Hf2Au (I4/mmm), (001) surface, 11.7 Å film
functional: DFT (PBE)
density of states within about 0.2 eV of the Fermi level: 1.480 states/eV per atom

Ga3InAl2N6 (#157)
functional: DFT (PBEsol)
static dielectric constant: 10.4

IrRu2 (001) (#12), 18.7 Å thick layer
functional: DFT (PBE)
surface energy: 3.14 J/m²

MoWN2 (#58)
functional: PET-MAD-S 1.6 (machine-learned potential)
bulk modulus: 327 GPa